Relaxed structures from a DFT study of V at the (10-12)[1-210] symmetric tilt grain boundary in hcp Ru

They can include metastable forms and reference structures, such as a clean host or a free molecule. Learned potentials proposed many of the starting structures, and made any amorphous part.

A periodic cell (Ru127V), relaxed in r2SCAN with the first 24 atoms held:
128
Lattice="5.4082 6.3328 0 -5.4082 6.3328 0 0 0 25.3881" pbc="T T T"
Ru 0 1.257 0
Ru -2.704 3.847 0
Ru 0 3.847 0
Ru 2.704 3.847 0
Ru -2.704 7.59 0
Ru 0 7.59 0
Ru 2.704 7.59 0
Ru 0 10.18 0
Ru -4.056 5.699 1.309
Ru -1.352 5.699 1.309
Ru 1.352 5.699 1.309
Ru 4.056 5.699 1.309
Ru -1.352 2.967 1.952
Ru 1.352 2.968 1.952
Ru -1.352 9.3 1.952
Ru 1.352 9.3 1.952
Ru -1.352 2.967 23.436
Ru 1.352 2.968 23.436
Ru -1.352 9.3 23.436
Ru 1.352 9.3 23.436
Ru -4.056 5.699 24.079
Ru -1.352 5.699 24.079
Ru 1.352 5.699 24.079
Ru 4.056 5.699 24.079
Ru 0 0.971 2.923
Ru -2.704 7.304 2.922
Ru 0.001 7.304 2.923
Ru 2.704 7.304 2.922
Ru -2.704 4.723 3.445
Ru 0 4.724 3.447
Ru 2.704 4.723 3.448
Ru 0 11.056 3.446
Ru -1.352 2.732 4.534
Ru 1.352 2.732 4.535
Ru -1.352 9.065 4.535
Ru 1.351 9.064 4.534
Ru -4.055 6.476 5.029
Ru -1.352 6.476 5.029
Ru 1.355 6.473 5.029
Ru 4.055 6.473 5.029
Ru -2.703 4.462 6.077
Ru 0.001 4.463 6.078
Ru 2.706 4.459 6.086
Ru 0.002 10.796 6.078
Ru 0.002 1.864 6.625
Ru -2.703 8.194 6.626
Ru 0 8.196 6.625
Ru 2.705 8.194 6.627
Ru -4.055 6.184 7.672
Ru -1.35 6.184 7.672
Ru 1.353 6.182 7.676
Ru 4.058 6.182 7.676
Ru -1.349 3.59 8.163
Ru 1.357 3.597 8.177
Ru -1.353 9.93 8.177
Ru 1.354 9.922 8.163
Ru 0.003 1.599 9.261
Ru -2.702 7.94 9.27
Ru 0.001 7.932 9.261
Ru 2.706 7.93 9.252
Ru 2.706 5.343 9.784
Ru -2.702 5.362 9.781
Ru 0.005 5.355 9.78
Ru -0.002 11.688 9.78
Ru -1.355 3.365 10.735
Ru 1.357 9.698 10.735
Ru 1.364 3.347 10.786
Ru -1.361 9.678 10.786
Ru -4.048 6.973 11.389
Ru -1.354 6.973 11.389
Ru 1.351 6.959 11.382
Ru 4.063 6.959 11.382
Ru -0.049 2.477 12.695
Ru 2.709 5.036 12.691
Ru -2.7 5.087 12.692
Ru 0.008 5.061 12.691
V -2.701 8.811 12.695
Ru 0.055 8.809 12.695
Ru 2.707 8.81 12.694
Ru 0 11.394 12.693
Ru -4.049 6.971 13.998
Ru -1.355 6.97 13.998
Ru 1.35 6.956 14.005
Ru 4.063 6.957 14.005
Ru 1.365 3.348 14.602
Ru -1.361 9.68 14.602
Ru -1.354 3.366 14.652
Ru 1.359 9.699 14.652
Ru 2.706 5.344 15.606
Ru -2.702 5.363 15.609
Ru 0.006 5.355 15.61
Ru -0.002 11.688 15.61
Ru 0.003 1.6 16.125
Ru -2.702 7.941 16.116
Ru 0.001 7.933 16.125
Ru 2.706 7.931 16.134
Ru -1.351 3.59 17.225
Ru 1.356 3.598 17.211
Ru -1.353 9.93 17.211
Ru 1.353 9.922 17.225
Ru -4.055 6.186 17.716
Ru -1.35 6.186 17.715
Ru 1.353 6.184 17.712
Ru 4.058 6.184 17.712
Ru 0.002 1.864 18.764
Ru -2.703 8.194 18.763
Ru 0 8.197 18.764
Ru 2.706 8.194 18.762
Ru -2.703 4.463 19.309
Ru 0.001 4.464 19.309
Ru 2.705 4.46 19.3
Ru 0.001 10.797 19.308
Ru -4.055 6.474 20.359
Ru -1.351 6.474 20.358
Ru 1.354 6.472 20.359
Ru 4.056 6.472 20.359
Ru -1.351 2.732 20.854
Ru 1.353 2.732 20.853
Ru -1.351 9.065 20.853
Ru 1.353 9.065 20.854
Ru -2.704 4.723 21.944
Ru 0.001 4.723 21.942
Ru 2.705 4.723 21.942
Ru 0.001 11.056 21.942
Ru 0 0.972 22.463
Ru -2.704 7.304 22.464
Ru 0.001 7.304 22.463
Ru 2.704 7.304 22.464

A periodic cell (Ru127V), relaxed in r2SCAN with the first 24 atoms held:
128
Lattice="5.4082 6.3328 0 -5.4082 6.3328 0 0 0 25.3881" pbc="T T T"
Ru 0 1.257 0
Ru -2.704 3.847 0
Ru 0 3.847 0
Ru 2.704 3.847 0
Ru -2.704 7.59 0
Ru 0 7.59 0
Ru 2.704 7.59 0
Ru 0 10.18 0
Ru -4.056 5.699 1.309
Ru -1.352 5.699 1.309
Ru 1.352 5.699 1.309
Ru 4.056 5.699 1.309
Ru -1.352 2.967 1.952
Ru 1.352 2.968 1.952
Ru -1.352 9.3 1.952
Ru 1.352 9.3 1.952
Ru -1.352 2.967 23.436
Ru 1.352 2.968 23.436
Ru -1.352 9.3 23.436
Ru 1.352 9.3 23.436
Ru -4.056 5.699 24.079
Ru -1.352 5.699 24.079
Ru 1.352 5.699 24.079
Ru 4.056 5.699 24.079
Ru 0.001 0.97 2.924
Ru -2.703 7.304 2.923
Ru 0 7.304 2.924
Ru 2.704 7.302 2.924
Ru -2.703 4.721 3.446
Ru 0 4.721 3.445
Ru 2.704 4.723 3.446
Ru 0.001 11.055 3.446
Ru -1.352 2.726 4.537
Ru 1.351 2.729 4.533
Ru -1.352 9.061 4.532
Ru 1.353 9.062 4.534
Ru -4.057 6.472 5.028
Ru -1.351 6.471 5.029
Ru 1.354 6.472 5.028
Ru 4.057 6.472 5.029
Ru -2.703 4.459 6.077
Ru 0.001 4.459 6.077
Ru 2.701 4.467 6.079
Ru 0.006 10.8 6.08
Ru 0.001 1.858 6.624
Ru -2.701 8.197 6.623
Ru -0.001 8.197 6.622
Ru 2.705 8.19 6.625
Ru -4.056 6.177 7.669
Ru -1.35 6.181 7.67
Ru 1.355 6.177 7.669
Ru 4.058 6.165 7.685
Ru -1.35 3.588 8.165
Ru 1.359 3.584 8.165
Ru -1.35 9.919 8.186
Ru 1.35 9.917 8.165
Ru 2.708 7.932 9.25
Ru 0.001 1.599 9.251
Ru -2.709 7.935 9.26
Ru 0.01 7.935 9.26
Ru 2.711 5.334 9.794
Ru -2.702 5.354 9.774
Ru 0.002 5.354 9.774
Ru -0.004 11.666 9.795
Ru 1.345 3.347 10.736
Ru -1.351 3.357 10.746
V -1.351 9.705 10.745
Ru 1.362 9.68 10.736
Ru -1.349 6.93 11.383
Ru -4.053 6.962 11.382
Ru 1.356 6.963 11.382
Ru 4.059 6.951 11.385
Ru -0.003 2.477 12.696
Ru -2.7 5.064 12.709
Ru 0.006 5.065 12.709
Ru 2.709 5.075 12.689
Ru -2.679 8.819 12.662
Ru -0.018 8.819 12.663
Ru 2.714 8.81 12.696
Ru 0.005 11.408 12.691
Ru -4.053 6.973 14.009
Ru -1.349 6.97 13.988
Ru 1.354 6.972 14.009
Ru 4.058 6.957 14.002
Ru -1.35 3.365 14.644
Ru 1.356 3.361 14.633
Ru -1.35 9.693 14.628
Ru 1.352 9.694 14.632
Ru -2.704 5.355 15.612
Ru 0.003 5.355 15.612
Ru 2.706 5.36 15.612
Ru 0.003 11.693 15.612
Ru 0.003 1.605 16.135
Ru -2.702 7.937 16.13
Ru 0.002 7.937 16.13
Ru 2.705 7.938 16.135
Ru -1.351 3.595 17.22
Ru 1.354 3.597 17.22
Ru -1.351 9.926 17.217
Ru 1.353 9.93 17.22
Ru -4.054 6.188 17.716
Ru -1.35 6.188 17.716
Ru 1.353 6.188 17.716
Ru 4.058 6.188 17.716
Ru 0.002 1.865 18.768
Ru -2.702 8.199 18.766
Ru 0.001 8.199 18.766
Ru 2.705 8.198 18.767
Ru -2.703 4.465 19.309
Ru 0.001 4.465 19.309
Ru 2.705 4.464 19.308
Ru 0.001 10.797 19.308
Ru -4.055 6.476 20.361
Ru -1.351 6.475 20.36
Ru 1.353 6.476 20.361
Ru 4.057 6.474 20.36
Ru -1.351 2.734 20.855
Ru 1.353 2.734 20.855
Ru -1.351 9.067 20.855
Ru 1.353 9.067 20.855
Ru -2.703 4.724 21.944
Ru 0.001 4.724 21.944
Ru 2.705 4.724 21.944
Ru 0.001 11.057 21.944
Ru 0.001 0.972 22.465
Ru -2.704 7.305 22.465
Ru 0 7.304 22.465
Ru 2.705 7.305 22.465

A periodic cell (Ru127V), relaxed in r2SCAN with the first 24 atoms held:
128
Lattice="5.4082 6.3328 0 -5.4082 6.3328 0 0 0 25.3881" pbc="T T T"
Ru 0 1.257 0
Ru -2.704 3.847 0
Ru 0 3.847 0
Ru 2.704 3.847 0
Ru -2.704 7.59 0
Ru 0 7.59 0
Ru 2.704 7.59 0
Ru 0 10.18 0
Ru -4.056 5.699 1.309
Ru -1.352 5.699 1.309
Ru 1.352 5.699 1.309
Ru 4.056 5.699 1.309
Ru -1.352 2.967 1.952
Ru 1.352 2.968 1.952
Ru -1.352 9.3 1.952
Ru 1.352 9.3 1.952
Ru -1.352 2.967 23.436
Ru 1.352 2.968 23.436
Ru -1.352 9.3 23.436
Ru 1.352 9.3 23.436
Ru -4.056 5.699 24.079
Ru -1.352 5.699 24.079
Ru 1.352 5.699 24.079
Ru 4.056 5.699 24.079
Ru 0.002 0.973 2.919
Ru -2.704 7.304 2.919
Ru -0.001 7.306 2.918
Ru 2.705 7.304 2.925
Ru 0 4.725 3.445
Ru 2.705 4.724 3.446
Ru 0.001 11.058 3.446
Ru -2.703 4.719 3.451
Ru -1.352 2.732 4.533
Ru 1.352 2.734 4.532
Ru -1.352 9.067 4.531
Ru 1.352 9.064 4.533
Ru -4.056 6.477 5.024
Ru -1.35 6.477 5.024
Ru 1.354 6.479 5.025
Ru 4.056 6.48 5.025
Ru -2.703 4.466 6.074
Ru 0 4.464 6.079
Ru 2.705 4.468 6.082
Ru 0.002 10.797 6.079
Ru 0.003 1.873 6.62
Ru -2.703 8.202 6.624
Ru 0 8.205 6.62
Ru 2.705 8.186 6.633
Ru -4.053 6.186 7.669
Ru -1.352 6.186 7.669
Ru 1.358 6.179 7.681
Ru 4.053 6.179 7.681
Ru -1.347 3.593 8.158
Ru 1.36 3.593 8.166
Ru -1.356 9.926 8.166
Ru 1.351 9.925 8.158
Ru 0.001 1.6 9.259
Ru -2.702 7.947 9.257
Ru 0.003 7.933 9.258
Ru 2.706 7.922 9.254
Ru -2.702 5.355 9.78
Ru -0.011 5.363 9.772
V 2.706 5.366 9.77
Ru 0.015 11.696 9.772
Ru -1.348 3.353 10.739
Ru 1.368 3.397 10.742
Ru -1.365 9.729 10.742
Ru 1.351 9.686 10.738
Ru -4.054 6.949 11.394
Ru 1.348 6.943 11.376
Ru 4.066 6.944 11.376
Ru -1.349 6.95 11.394
Ru 0.001 2.476 12.687
Ru 2.708 5.043 12.708
Ru -2.7 5.066 12.695
Ru 0.003 5.063 12.704
Ru -2.701 8.806 12.68
Ru 0.006 8.809 12.686
Ru 2.707 8.804 12.685
Ru 0.005 11.396 12.704
Ru -4.055 6.96 14.007
Ru -1.349 6.96 14.007
Ru 1.356 6.958 14.004
Ru 4.057 6.958 14.004
Ru -1.352 3.35 14.639
Ru 1.357 3.351 14.638
Ru -1.353 9.683 14.637
Ru 1.356 9.683 14.639
Ru -2.702 5.346 15.612
Ru 0.002 5.348 15.612
Ru 2.706 5.349 15.614
Ru 0.002 11.68 15.611
Ru 0 1.597 16.137
Ru -2.702 7.929 16.134
Ru 0.003 7.93 16.136
Ru 2.706 7.929 16.136
Ru -1.351 3.588 17.221
Ru 1.353 3.589 17.222
Ru -1.351 9.921 17.222
Ru 1.353 9.921 17.221
Ru -4.055 6.181 17.716
Ru -1.35 6.181 17.716
Ru 1.353 6.18 17.717
Ru 4.058 6.18 17.717
Ru 0.001 1.86 18.77
Ru -2.703 8.192 18.768
Ru 0.001 8.193 18.77
Ru 2.705 8.193 18.77
Ru -2.703 4.459 19.31
Ru 0.001 4.46 19.31
Ru 2.705 4.459 19.309
Ru 0.001 10.793 19.31
Ru -4.055 6.471 20.361
Ru -1.351 6.471 20.361
Ru 1.353 6.471 20.361
Ru 4.057 6.471 20.361
Ru -1.351 2.731 20.856
Ru 1.353 2.731 20.856
Ru -1.351 9.064 20.856
Ru 1.353 9.064 20.856
Ru -2.704 4.723 21.945
Ru 0.001 4.722 21.944
Ru 2.705 4.722 21.944
Ru 0 11.055 21.944
Ru 0 0.971 22.465
Ru -2.704 7.304 22.465
Ru 0 7.304 22.465
Ru 2.704 7.304 22.466

A periodic cell (Ru127V), relaxed in r2SCAN with the first 24 atoms held:
128
Lattice="5.4082 6.3328 0 -5.4082 6.3328 0 0 0 25.3881" pbc="T T T"
Ru 0 1.257 0
Ru -2.704 3.847 0
Ru 0 3.847 0
Ru 2.704 3.847 0
Ru -2.704 7.59 0
Ru 0 7.59 0
Ru 2.704 7.59 0
Ru 0 10.18 0
Ru -4.056 5.699 1.309
Ru -1.352 5.699 1.309
Ru 1.352 5.699 1.309
Ru 4.056 5.699 1.309
Ru -1.352 2.967 1.952
Ru 1.352 2.968 1.952
Ru -1.352 9.3 1.952
Ru 1.352 9.3 1.952
Ru -1.352 2.967 23.436
Ru 1.352 2.968 23.436
Ru -1.352 9.3 23.436
Ru 1.352 9.3 23.436
Ru -4.056 5.699 24.079
Ru -1.352 5.699 24.079
Ru 1.352 5.699 24.079
Ru 4.056 5.699 24.079
Ru 0 0.972 2.92
Ru -2.704 7.304 2.921
Ru 0 7.305 2.92
Ru 2.705 7.304 2.92
Ru -2.704 4.725 3.444
Ru 0 4.724 3.445
Ru 2.705 4.724 3.445
Ru 0.001 11.057 3.445
Ru -1.352 2.733 4.532
Ru 1.352 2.733 4.532
Ru -1.352 9.065 4.532
Ru 1.351 9.066 4.532
Ru -4.055 6.475 5.025
Ru -1.352 6.476 5.025
Ru 1.352 6.475 5.024
Ru 4.057 6.475 5.024
Ru -2.703 4.459 6.079
Ru 0 4.462 6.076
Ru 2.705 4.463 6.076
Ru 0.002 10.795 6.076
Ru 0.001 1.862 6.624
Ru -2.703 8.196 6.622
Ru 0.001 8.195 6.623
Ru 2.705 8.196 6.622
Ru -4.053 6.183 7.672
Ru -1.352 6.183 7.672
Ru 1.35 6.185 7.666
Ru 4.061 6.185 7.666
Ru -1.35 3.591 8.165
Ru 1.356 3.592 8.163
Ru -1.352 9.925 8.163
Ru 1.355 9.924 8.165
Ru 0.001 1.599 9.248
Ru 0.004 7.932 9.248
Ru -2.702 7.93 9.254
Ru 2.706 7.925 9.258
Ru -2.702 5.35 9.78
Ru 0.003 5.355 9.778
Ru 2.706 5.352 9.772
Ru 0 11.688 9.778
Ru -1.35 3.361 10.746
Ru 1.35 3.364 10.746
Ru -1.347 9.697 10.745
Ru 1.353 9.694 10.746
Ru -4.054 6.953 11.386
Ru -1.348 6.953 11.386
Ru 1.359 6.967 11.369
Ru 4.054 6.967 11.369
Ru 0.009 2.47 12.695
Ru -2.699 5.054 12.694
Ru 0.044 5.051 12.692
V 2.71 5.051 12.693
Ru -2.701 8.833 12.695
Ru -0.002 8.803 12.695
Ru 2.707 8.799 12.695
Ru -0.035 11.385 12.691
Ru -4.056 6.951 14.001
Ru -1.348 6.951 14.002
Ru 1.359 6.964 14.017
Ru 4.054 6.964 14.017
Ru -1.35 3.364 14.641
Ru 1.35 3.366 14.642
Ru -1.345 9.698 14.643
Ru 1.355 9.697 14.641
Ru -2.702 5.351 15.61
Ru 0.003 5.356 15.613
Ru 2.706 5.353 15.618
Ru 0 11.689 15.613
Ru 0 1.599 16.138
Ru -2.702 7.932 16.132
Ru 0.004 7.933 16.138
Ru 2.706 7.927 16.127
Ru -1.352 3.591 17.223
Ru 1.355 3.592 17.225
Ru -1.353 9.925 17.225
Ru 1.353 9.924 17.224
Ru -4.053 6.185 17.716
Ru -1.352 6.185 17.716
Ru 1.35 6.187 17.722
Ru 4.061 6.187 17.723
Ru 0.001 1.862 18.765
Ru -2.703 8.196 18.767
Ru 0.001 8.195 18.765
Ru 2.705 8.196 18.766
Ru -2.703 4.459 19.308
Ru 0 4.463 19.311
Ru 2.705 4.464 19.311
Ru 0.002 10.796 19.311
Ru -4.054 6.474 20.363
Ru -1.352 6.474 20.363
Ru 1.353 6.474 20.363
Ru 4.057 6.474 20.363
Ru -1.351 2.733 20.856
Ru 1.353 2.733 20.855
Ru -1.351 9.066 20.855
Ru 1.353 9.066 20.856
Ru -2.703 4.725 21.945
Ru 0 4.724 21.944
Ru 2.705 4.724 21.945
Ru 0.001 11.057 21.944
Ru 0.001 0.972 22.466
Ru -2.704 7.304 22.465
Ru 0 7.305 22.466
Ru 2.704 7.304 22.466

A periodic cell (Ru127V), relaxed in r2SCAN with the first 24 atoms held:
128
Lattice="5.4082 6.3328 0 -5.4082 6.3328 0 0 0 25.3881" pbc="T T T"
Ru 0 1.257 0
Ru -2.704 3.847 0
Ru 0 3.847 0
Ru 2.704 3.847 0
Ru -2.704 7.59 0
Ru 0 7.59 0
Ru 2.704 7.59 0
Ru 0 10.18 0
Ru -4.056 5.699 1.309
Ru -1.352 5.699 1.309
Ru 1.352 5.699 1.309
Ru 4.056 5.699 1.309
Ru -1.352 2.967 1.952
Ru 1.352 2.968 1.952
Ru -1.352 9.3 1.952
Ru 1.352 9.3 1.952
Ru -1.352 2.967 23.436
Ru 1.352 2.968 23.436
Ru -1.352 9.3 23.436
Ru 1.352 9.3 23.436
Ru -4.056 5.699 24.079
Ru -1.352 5.699 24.079
Ru 1.352 5.699 24.079
Ru 4.056 5.699 24.079
Ru -0.001 0.972 2.919
Ru -2.704 7.304 2.92
Ru 0.002 7.304 2.919
Ru 2.704 7.301 2.927
Ru -2.704 4.724 3.445
Ru 0.001 4.722 3.448
Ru 2.705 4.724 3.447
Ru 0 11.055 3.448
Ru -1.353 2.731 4.532
Ru 1.348 2.74 4.532
Ru -1.348 9.072 4.532
Ru 1.353 9.064 4.532
Ru -4.054 6.48 5.024
Ru -1.353 6.48 5.024
Ru 1.354 6.473 5.026
Ru 4.056 6.473 5.026
Ru -2.703 4.465 6.077
Ru -0.002 4.465 6.069
Ru 2.705 4.451 6.084
Ru 0.004 10.798 6.069
Ru 0.005 1.866 6.624
Ru -2.703 8.196 6.636
Ru -0.002 8.199 6.624
Ru 2.705 8.196 6.624
Ru -4.06 6.19 7.675
Ru -1.345 6.191 7.675
Ru 1.354 6.189 7.668
Ru 4.057 6.189 7.668
Ru -1.35 3.594 8.164
Ru 1.358 3.586 8.16
Ru -1.354 9.919 8.161
Ru 1.353 9.926 8.164
Ru 0.005 1.595 9.246
Ru -0.001 7.928 9.246
V -2.701 7.943 9.261
Ru 2.706 7.932 9.254
Ru 2.706 5.35 9.774
Ru -2.703 5.37 9.78
Ru -0.003 5.354 9.771
Ru 0.007 11.688 9.77
Ru -1.352 3.36 10.744
Ru 1.367 3.351 10.736
Ru -1.364 9.685 10.737
Ru 1.354 9.693 10.745
Ru -4.059 6.959 11.382
Ru -1.343 6.959 11.382
Ru 1.353 6.955 11.384
Ru 4.061 6.954 11.384
Ru 0.002 2.477 12.687
Ru -2.7 5.072 12.652
Ru 0.002 5.064 12.707
Ru 2.709 5.057 12.694
Ru -2.701 8.802 12.692
Ru 0.005 8.81 12.688
Ru 2.707 8.808 12.693
Ru 0.007 11.396 12.709
Ru -4.052 6.956 14.006
Ru -1.351 6.955 14.006
Ru 1.355 6.957 14.004
Ru 4.059 6.957 14.004
Ru -1.349 3.354 14.644
Ru 1.354 3.354 14.642
Ru -1.35 9.687 14.642
Ru 1.353 9.687 14.644
Ru -2.702 5.349 15.619
Ru 0.002 5.35 15.614
Ru 2.706 5.35 15.614
Ru 0.002 11.682 15.614
Ru 0 1.6 16.135
Ru -2.702 7.93 16.136
Ru 0.003 7.933 16.135
Ru 2.706 7.931 16.137
Ru -1.351 3.59 17.225
Ru 1.353 3.59 17.223
Ru -1.351 9.922 17.223
Ru 1.353 9.923 17.225
Ru -4.055 6.182 17.719
Ru -1.351 6.182 17.719
Ru 1.354 6.182 17.718
Ru 4.058 6.182 17.718
Ru 0.002 1.86 18.769
Ru -2.703 8.193 18.77
Ru 0.001 8.193 18.769
Ru 2.706 8.194 18.771
Ru -2.703 4.461 19.311
Ru 0.001 4.461 19.311
Ru 2.705 4.46 19.31
Ru 0.001 10.794 19.311
Ru -4.055 6.472 20.363
Ru -1.351 6.472 20.363
Ru 1.353 6.472 20.362
Ru 4.057 6.472 20.362
Ru -1.351 2.731 20.856
Ru 1.353 2.732 20.856
Ru -1.351 9.064 20.857
Ru 1.353 9.064 20.856
Ru -2.704 4.723 21.945
Ru 0.001 4.723 21.945
Ru 2.705 4.723 21.945
Ru 0.001 11.056 21.945
Ru 0 0.971 22.466
Ru -2.704 7.304 22.467
Ru 0 7.304 22.466
Ru 2.704 7.304 22.466

A periodic cell (Ru127V), relaxed in r2SCAN with the first 24 atoms held:
128
Lattice="5.4082 6.3328 0 -5.4082 6.3328 0 0 0 25.3881" pbc="T T T"
Ru 0 1.257 0
Ru -2.704 3.847 0
Ru 0 3.847 0
Ru 2.704 3.847 0
Ru -2.704 7.59 0
Ru 0 7.59 0
Ru 2.704 7.59 0
Ru 0 10.18 0
Ru -4.056 5.699 1.309
Ru -1.352 5.699 1.309
Ru 1.352 5.699 1.309
Ru 4.056 5.699 1.309
Ru -1.352 2.967 1.952
Ru 1.352 2.968 1.952
Ru -1.352 9.3 1.952
Ru 1.352 9.3 1.952
Ru -1.352 2.967 23.436
Ru 1.352 2.968 23.436
Ru -1.352 9.3 23.436
Ru 1.352 9.3 23.436
Ru -4.056 5.699 24.079
Ru -1.352 5.699 24.079
Ru 1.352 5.699 24.079
Ru 4.056 5.699 24.079
Ru 0.001 0.974 2.92
Ru -2.704 7.306 2.921
Ru 0.001 7.306 2.921
Ru 2.704 7.306 2.92
Ru -2.703 4.727 3.445
Ru 0 4.727 3.445
Ru 2.705 4.726 3.445
Ru 0 11.059 3.445
Ru -1.352 2.736 4.531
Ru 1.352 2.736 4.531
Ru -1.352 9.067 4.536
Ru 1.352 9.069 4.531
Ru -4.055 6.48 5.026
Ru -1.351 6.477 5.026
Ru 1.353 6.48 5.026
Ru 4.057 6.476 5.028
Ru -2.701 4.469 6.076
Ru -0.001 4.468 6.076
Ru 2.706 4.467 6.076
Ru 0 10.8 6.076
Ru 0.002 1.869 6.619
Ru -2.703 8.205 6.626
Ru 0.001 8.205 6.626
Ru 2.704 8.202 6.62
Ru -4.054 6.187 7.673
Ru -1.351 6.188 7.678
Ru 1.353 6.187 7.673
Ru 4.058 6.189 7.669
Ru -1.35 3.599 8.168
Ru 1.355 3.599 8.16
Ru -1.35 9.924 8.172
Ru 1.353 9.932 8.16
Ru 0.002 1.609 9.251
Ru -2.696 7.945 9.266
Ru -0.005 7.945 9.266
Ru 2.705 7.941 9.251
Ru -2.697 5.366 9.788
Ru -0.004 5.366 9.788
Ru 2.702 5.363 9.767
Ru 0.006 11.697 9.767
Ru -1.351 3.368 10.749
Ru 1.351 3.363 10.742
Ru -1.35 9.708 10.741
Ru 1.355 9.695 10.742
V -1.35 6.902 11.386
Ru -4.066 6.959 11.389
Ru 1.367 6.959 11.389
Ru 4.059 6.959 11.386
Ru 0.007 2.479 12.694
Ru -2.706 5.077 12.698
Ru 0.01 5.076 12.699
Ru 2.715 5.063 12.692
Ru -2.696 8.784 12.67
Ru -0.002 8.783 12.671
Ru 2.703 8.812 12.694
Ru -0.003 11.395 12.693
Ru -4.048 6.947 13.998
Ru 1.349 6.948 13.998
Ru -1.35 6.959 14
Ru 4.058 6.958 14.005
Ru 1.363 3.348 14.644
Ru -1.35 3.353 14.643
Ru -1.35 9.661 14.63
Ru 1.346 9.68 14.644
Ru -2.702 5.344 15.612
Ru 0.002 5.344 15.612
Ru 2.711 5.341 15.609
Ru -0.003 11.674 15.609
Ru 0.002 1.592 16.134
Ru -2.707 7.932 16.136
Ru 0.006 7.932 16.136
Ru 2.705 7.925 16.134
Ru -1.351 3.584 17.221
Ru 1.353 3.583 17.221
Ru -1.351 9.923 17.222
Ru 1.353 9.915 17.221
Ru -4.057 6.177 17.716
Ru -1.351 6.177 17.718
Ru 1.356 6.177 17.716
Ru 4.058 6.175 17.712
Ru 0.001 1.857 18.769
Ru -2.703 8.19 18.769
Ru 0.002 8.19 18.769
Ru 2.706 8.19 18.769
Ru -2.703 4.458 19.308
Ru 0.001 4.458 19.308
Ru 2.704 4.457 19.308
Ru 0.002 10.79 19.308
Ru -4.056 6.469 20.36
Ru -1.351 6.469 20.361
Ru 1.353 6.469 20.36
Ru 4.057 6.47 20.362
Ru -1.351 2.728 20.856
Ru 1.354 2.73 20.856
Ru -1.351 9.061 20.855
Ru 1.352 9.062 20.856
Ru -2.704 4.721 21.944
Ru 0.001 4.721 21.944
Ru 2.705 4.721 21.944
Ru 0.001 11.054 21.943
Ru 0 0.971 22.466
Ru -2.704 7.303 22.465
Ru 0 7.303 22.465
Ru 2.705 7.304 22.466

A slab (Ru127V), relaxed in r2SCAN with the first 24 atoms held:
128
Lattice="5.4082 6.3328 0 -5.4082 6.3328 0 0 0 37.48" pbc="T T F"
Ru -1.355 2.979 18.369
Ru 1.349 2.979 18.369
Ru -1.355 9.312 18.369
Ru 1.349 9.312 18.369
Ru -4.059 5.704 19.002
Ru -1.355 5.704 19.002
Ru 1.349 5.704 19.002
Ru 4.053 5.704 19.002
Ru -0.003 1.263 20.306
Ru -2.707 3.853 20.322
Ru -0.003 3.853 20.322
Ru 2.701 3.853 20.322
Ru -2.707 7.596 20.306
Ru -0.003 7.596 20.306
Ru 2.701 7.596 20.306
Ru -0.003 10.186 20.322
Ru -4.059 5.711 21.623
Ru -1.355 5.711 21.623
Ru 1.349 5.712 21.623
Ru 4.053 5.711 21.623
Ru -1.355 2.977 22.276
Ru 1.349 2.977 22.276
Ru -1.355 9.31 22.276
Ru 1.349 9.31 22.276
Ru -4.073 6.778 6.497
Ru -1.353 6.781 6.535
Ru 1.365 6.777 6.497
Ru 4.055 6.776 6.497
Ru -0.003 2.431 7.456
Ru -2.703 8.753 7.455
Ru -0.001 8.752 7.454
Ru 2.706 8.764 7.455
Ru -2.692 5.097 7.918
Ru -0.012 5.097 7.917
Ru 2.71 5.084 7.922
Ru -0.005 11.417 7.923
Ru -4.048 7.068 8.949
V -1.352 7.062 8.907
Ru 1.343 7.068 8.949
Ru 4.055 7.074 8.954
Ru -1.352 3.335 9.523
Ru 1.358 3.327 9.517
Ru -1.352 9.668 9.523
Ru 1.346 9.659 9.517
Ru -2.699 5.327 10.54
Ru -0.007 5.327 10.539
Ru 2.7 5.328 10.549
Ru 0.003 11.661 10.55
Ru -0.001 1.598 11.08
Ru -2.7 7.937 11.072
Ru -0.006 7.937 11.072
Ru 2.703 7.931 11.08
Ru -1.353 3.617 12.143
Ru 1.349 3.614 12.141
Ru -1.353 9.935 12.129
Ru 1.352 9.947 12.141
Ru -4.057 6.192 12.643
Ru -1.353 6.198 12.643
Ru 1.35 6.191 12.643
Ru 4.055 6.193 12.645
Ru -0.001 1.871 13.704
Ru -2.705 8.206 13.704
Ru -0.003 8.207 13.704
Ru 2.702 8.204 13.703
Ru -2.705 4.469 14.237
Ru -0.003 4.469 14.237
Ru 2.703 4.467 14.232
Ru -0.003 10.8 14.232
Ru -4.06 6.485 15.287
Ru -1.354 6.481 15.286
Ru 1.351 6.485 15.287
Ru 4.054 6.481 15.285
Ru -1.354 2.739 15.789
Ru 1.35 2.74 15.787
Ru -1.354 9.072 15.783
Ru 1.35 9.073 15.787
Ru -2.706 4.73 16.863
Ru -0.002 4.73 16.863
Ru 2.703 4.73 16.863
Ru -0.002 11.063 16.863
Ru -0.002 0.982 17.399
Ru -2.707 7.313 17.399
Ru -0.002 7.313 17.399
Ru 2.701 7.315 17.399
Ru -0.003 0.98 23.232
Ru -2.707 7.313 23.232
Ru -0.003 7.313 23.232
Ru 2.701 7.313 23.232
Ru -2.706 4.73 23.767
Ru -0.002 4.73 23.767
Ru 2.702 4.73 23.767
Ru -0.002 11.063 23.767
Ru -1.354 2.742 24.86
Ru 1.35 2.742 24.86
Ru -1.354 9.075 24.86
Ru 1.35 9.075 24.86
Ru -4.058 6.49 25.33
Ru -1.354 6.49 25.33
Ru 1.35 6.49 25.33
Ru 4.054 6.49 25.33
Ru -2.706 4.472 26.396
Ru -0.002 4.472 26.396
Ru 2.702 4.472 26.396
Ru -0.002 10.805 26.396
Ru -0.002 1.861 26.942
Ru -2.706 8.193 26.942
Ru -0.002 8.193 26.942
Ru 2.702 8.193 26.942
Ru -4.057 6.204 27.968
Ru -1.353 6.204 27.969
Ru 1.351 6.204 27.968
Ru 4.055 6.204 27.968
Ru -1.354 3.608 28.525
Ru 1.35 3.608 28.525
Ru -1.354 9.941 28.525
Ru 1.35 9.941 28.525
Ru -0.002 1.622 29.576
Ru -2.706 7.954 29.576
Ru -0.002 7.954 29.576
Ru 2.702 7.954 29.576
Ru -2.705 5.313 30.031
Ru -0.001 5.313 30.031
Ru 2.703 5.313 30.031
Ru -0.001 11.645 30.031
Ru -1.354 3.325 30.985
Ru 1.35 3.325 30.985
Ru -1.354 9.658 30.985
Ru 1.35 9.658 30.985
